Calculated properties

With PBEsol, we obtain for the full-Heusler FeCo2Ge(1 1 0) surface (film thickness 8.0 Å) a net magnetic moment μ of 1.29 μB/atom.

With LDA, we obtain for a (001) film of Nb (about 12 Å thick, with Mo for the outermost Nb) (remark: doubtful) a net magnetic moment μ of 0.00 μB/atom.

With PBEsol, we obtain for Pr2InGe2 (P4/mbm) a net magnetic moment μ of 0.94 μB/atom.

With LDA, we obtain for LiNiO2 (C2/m) a net magnetic moment μ of 0.25 μB/atom.